{"compound": "monoclinic hafnium dioxide", "space_group": "#14", "system": "Li dopant on a Hf site, spin magnetic moments of 3 and 2 μB in charge states +2 and +1, respectively", "method": "DD-r²SCAN", "remark": "the same atoms are lower as another defect; the spin is unsure; the host also self-traps holes; from an extrapolated curve; such barriers missed their lab check, and real ones can be far lower", "classical barrier to hole trapping by the defect in charge state +1, from configuration-coordinate curves [eV]": 0.04, "Marcus barrier for hole capture in charge state +1 [eV]": 0.05}